DFT results

When Cs<sub>2</sub>LiNbS<sub>4</sub> (Fddd) is calculated with r²SCAN+rVV10, the magnetic moment per atom is 0.00 μB per atom. When CuMg2AlSe4 (I-42m) is calculated with hybrid DFT (HSE06), the highest principal lattice thermal conductivity at 300 K from the Peierls–Boltzmann equation with the HSE06 hybrid functional is 5.18 W/m·K. We ran r²SCAN, averaged at 300 K, over all directions on SrWN<sub>3</sub> (P1) and found that its average hole effective mass is 1.75 m0. When TlLaSe2 (R-3m) is calculated with r²SCAN+rVV10, the V/N is 31.7 Å³ per atom. We ran r²SCAN+rVV10 on L10 AgSbTe<sub>2</sub> and found that its calculated density is 7.26 g/cm3, its energy above the convex hull of competing phases is 67 meV/atom, its atomization energy per atom is 2.79 eV per atom and its electronic density of states at the Fermi level N(E<sub>F</sub>) is 0.35 per eV per atom. Experiment gives AgSbTe2 (Fm-3m) a density of 7.12 g/cm³ (X-ray density). When GeMoO<sub>4</sub> (C2/m) is calculated with hybrid DFT (HSE06), the V/N is 10.1 Å³ per atom. We ran DFT (r2SCAN) on Sc<sub>5</sub>AsSe<sub>4</sub> (I4/m) and found that its calculated bandgap is 0.00 eV. When SrCa4O5 (C2/m) is calculated with DFT (r2SCAN), the calculated density is 3.77 g/cm3, the energy above the convex hull of competing phases is 21 meV/atom and the atomization energy per atom is 5.58 eV per atom. When thiospinel CuCo<sub>2</sub>S<sub>4</sub> (wavelength: 248, thickness: 10) is calculated with DFT (r2SCAN), the a* value is -4, the b* value is 5, the chroma is 7, the solar absorptance of a flat surface is 57 %, the luminous transmittance in daylight (10 nm film) is 26 % and the width of the hyperbolic energy window is 0.00 eV. When a LaNi<sub>5</sub>Ge<sub>2</sub>(011) slab (Immm) (no spin) is calculated with DFT (r2SCAN), the E<sub>surf</sub> is 1.47 J/m^2. We ran DFT (r2SCAN) on Ni<sub>3</sub>Pt<sub>2</sub>B<sub>2</sub> (C2/c) and found that its V/N is 10.7 Å³ per atom. When Ba<sub>3</sub>Pd<sub>2</sub>Au<sub>3</sub> (Cmcm) is calculated with DFT (r2SCAN), the middle principal plasma frequency normalised by the highest is 0.94, the solar absorptance of a flat surface is 54 %, the luminous transmittance in daylight (10 nm film) is 43 %, the −ε′/ε″ (633 nm) is 0.00, the reflectance at 633 nm is 43 % and the reflectance difference between polarizations at 633 nm is 11 points. When the YMn4In4Al4(100) surface (I4/mmm, No. 139) is calculated with DFT (r2SCAN), the E<sub>surf</sub> is 0.99 J/m^2. When Hf<sub>2</sub>Se (P6<sub>3</sub>/mmc) is calculated with r²SCAN+rVV10, from the optical spectrum, the free-carrier plasma energy is 2.29 eV. When a BaAu<sub>3</sub>Cd<sub>2</sub>(111) slab (Cmcm) is calculated with DFT (r2SCAN), the E<sub>surf</sub> is 0.70 J/m^2. We ran DFT (r2SCAN) on BaSeF (Cmce) (temperature: 300) and found that its lattice contribution to the c-axis thermal conductivity at 300 K from Boltzmann transport theory at the r2SCAN level is 1.84 W/m·K. When RhBO<sub>3</sub> (R-3c) is calculated with PBE0, the V/N is 8.9 Å³ per atom. We ran DFT (r2SCAN) on Li<sub>2</sub>ThN<sub>2</sub> (P-3) (no spin) and found that its calculated density is 6.98 g/cm3 and its atomization energy per atom is 4.95 eV per atom. Measurements on Li2ThN2 (P-3) find a density of 6.95 g/cm³ (X-ray density). We ran hybrid DFT (HSE06) on pyrite-type CdS<sub>2</sub> and found that its magnetic moment per atom is 0.00 μB per atom. We ran r²SCAN with the gap of HSE06, with independent particles on RbSr2BiO5 (Immm) and found that its imaginary part of the film's refractive index at 248 nm is 0.36 and its n<sub>film</sub>(248 nm) is 1.85. When AgIn<sub>2</sub>PS<sub>2</sub> (I-4m2) is calculated with r²SCAN+rVV10, the a-axis lattice thermal conductivity at 300 K (r2SCAN, phonon BTE) is 1.97 W/m·K, the b-axis κ<sub>l</sub> at T = 300 K obtained by solving the BTE with the r²SCAN functional is 1.97 W/m·K, the lattice contribution to the c-axis thermal conductivity at 300 K from Boltzmann transport theory at the r2SCAN level is 0.60 W/m·K, the κ-weighted median phonon MFP (r2SCAN, BTE, 300 K) is 7.9 nm, the r2SCAN-BTE orientationally averaged lattice thermal conductivity at 300 K in the isotopically pure limit is 1.52 W/m·K and the r2SCAN BTE 4ph share of heat-carrying phonon scattering at T = 300 K is 36.3 %. We ran DFT (r2SCAN) on the (20-21) surface of Ba3Ga3TaSi2O14 (P321) and found that its E<sub>surf</sub> is 1.10 J/m^2. When YWN<sub>2</sub> (P-1) is calculated with hybrid DFT (HSE06), the calculated lowest direct bandgap is 0.80 eV. When a LiPd<sub>6</sub>In<sub>8</sub>(02-21) slab (R-3) is calculated with DFT (r2SCAN), the E<sub>surf</sub> is 1.04 J/m^2.